Calculated properties

* transformation of SiF(OSiH3)3 plus NH3 into HF plus Si(NH2)(OSiH3)3 under aqueous conditions, un-ionized molecules at 1 M in pure water, without explicit solvation: r2SCAN-D4/SMD//B3LYP-D4 (remark: checked against only a few measurements; the continuum hydrates HF too weakly) Gibbs energy of reaction at 25 °C 81.4 kJ/mol
* transformation of NH3 plus Si(OH)3(OSiF3) into SiF3(NH2) plus Si(OH)4 under aqueous conditions, un-ionized molecules at 1 M in pure water, without explicit solvation: ωB97M-V/SMD//B3LYP-D4 (remark: checked against only a few measurements) Gibbs energy of reaction at 25 °C 30.4 kJ/mol, electronic energy of reaction 39.9 kJ/mol
* the aqueous reaction H2O2 + Si(OH)3(SiH3) → H2O + Si(OH)3(OSiH3), undissociated molecules at 1 mol/L in pure water, no explicit solvent: PBE0-D3(BJ)/SMD//B3LYP-D4 (remark: checked against only a few measurements) Gibbs energy of reaction at 25 °C -521.1 kJ/mol
* reaction of Ta(O)(OH)2(NHTa(O)(OH)2) with HCl in water to yield Ta(O)(OH)2(NH2) and Ta(O)Cl(OH)2, un-ionized molecules at 1 M in pure water, without explicit solvation: ωB97M-V/C-PCM//B3LYP-D4 (remark: checked against only a few measurements) Gibbs energy of reaction at 25 °C -45.1 kJ/mol
* the aqueous reaction H2O2 + [In(OH)3(NH2)]⁻ → NH3 + [In(OH)3(OOH)]⁻, undissociated molecules at 1 mol/L in pure water, no explicit solvent: ωB97M-V/SMD//B3LYP-D4 (remark: checked against only a few measurements) Gibbs energy of reaction at 25 °C -44.3 kJ/mol, electronic energy of reaction -45.7 kJ/mol
* reaction of Ge(OH)3(OGe(OH)3) with HF in water to yield GeF(OH)3 and Ge(OH)4, un-ionized molecules at 1 M in pure water, without explicit solvation: DLPNO-CCSD(T)/CBS//B3LYP-D4 plus ωB97M-V/SMD solvation (remark: checked against only a few measurements; the continuum hydrates HF too weakly) Gibbs energy of reaction at 25 °C -25.0 kJ/mol
* the aqueous reaction HF + SiF(NH2)2(NHSiH3) → SiH3(NH2) + SiF2(NH2)2, undissociated molecules at 1 mol/L in pure water, no explicit solvent: DLPNO-CCSD(T)/CBS//B3LYP-D4 plus ωB97M-V/SMD solvation (remark: checked against only a few measurements; the continuum hydrates HF too weakly) Gibbs energy of reaction at 25 °C -76.4 kJ/mol
* transformation of SiF4 plus NH3 into HF plus SiF3(NH2) under aqueous conditions, un-ionized molecules at 1 M in pure water, without explicit solvation: DLPNO-CCSD(T)/CBS//B3LYP-D4 plus ωB97M-V/SMD solvation (remark: checked against only a few measurements; the continuum hydrates HF too weakly) Gibbs energy of reaction at 25 °C 47.5 kJ/mol
* the aqueous reaction H3PO4 + H10O7Si5 (SMILES O[Si]1(O)O[SiH2]O[SiH2]O[SiH2]O[SiH2]O1) → Si(OH)2(OP(O)(OH)2)(OSiH2OSiH2OSiH2OSiH2OH), undissociated molecules at 1 mol/L in pure water, no explicit solvent: ωB97M-V/SMD//B3LYP-D4 (remark: checked against only a few measurements) Gibbs energy of reaction at 25 °C 21.1 kJ/mol, electronic energy of reaction -38.5 kJ/mol
* transformation of HF plus Si(OH)3(SiH2OH) into SiH3(OH) plus SiF(OH)3 under aqueous conditions, un-ionized molecules at 1 M in pure water, without explicit solvation: LC-ωPBE-D3(BJ)/SMD//B3LYP-D4 (remark: checked against only a few measurements; the continuum hydrates HF too weakly) Gibbs energy of reaction at 25 °C -157.8 kJ/mol
* transformation of HF plus Si(OH)(OSiH3)(NHSiH3)2 into SiH3(NH2) plus SiF(OH)(OSiH3)(NHSiH3) under aqueous conditions, un-ionized molecules at 1 M in pure water, without explicit solvation: DLPNO-CCSD(T)/CBS//B3LYP-D4 plus ωB97M-V/SMD solvation (remark: checked against only a few measurements; the continuum hydrates HF too weakly) Gibbs energy of reaction at 25 °C -70.7 kJ/mol
* transformation of H2O plus Ti(OH)3(OTiF3) into TiF3(OH) plus Ti(OH)4 under aqueous conditions, un-ionized molecules at 1 M in pure water, without explicit solvation: r2SCAN-D4/SMD//B3LYP-D4 (remark: checked against only a few measurements) Gibbs energy of reaction at 25 °C 15.3 kJ/mol
* aqueous reaction Si(OH)3(C≡CH) + HF → C2H2 + SiF(OH)3, un-ionized molecules at 1 M in pure water, without explicit solvation: PBE0-D3(BJ)/SMD//B3LYP-D4 (remark: checked against only a few measurements; the continuum hydrates HF too weakly) Gibbs energy of reaction at 25 °C -93.7 kJ/mol
* aqueous reaction H2O + H4O4Si2 (SMILES O[Si]1(O)O[SiH2]O1) → Si(OH)3(OSiH2OH), un-ionized molecules at 1 M in pure water, without explicit solvation: ωB97M-V/SMD//B3LYP-D4 (remark: checked against only a few measurements) Gibbs energy of reaction at 25 °C -83.4 kJ/mol, electronic energy of reaction -110.1 kJ/mol
* transformation of Si(OH)2(CH3)(NHSiH3) plus H2O into Si(OH)3(CH3) plus SiH3(NH2) under aqueous conditions, un-ionized molecules at 1 M in pure water, without explicit solvation: r2SCAN-D4/SMD//B3LYP-D4 (remark: checked against only a few measurements) Gibbs energy of reaction at 25 °C -40.4 kJ/mol
* transformation of HF plus SiH2Br(SiH3) into HBr plus SiH2F(SiH3) under aqueous conditions, un-ionized molecules at 1 M in pure water, without explicit solvation: ωB97M-V/C-PCM//B3LYP-D4 (remark: checked against only a few measurements) Gibbs energy of reaction at 25 °C -24.1 kJ/mol